Simulation summary

[DFT (r2SCAN)] Mn₂Fe₂AlB₄ [Immm], (010) facet: vacuum work function = 4.05 eV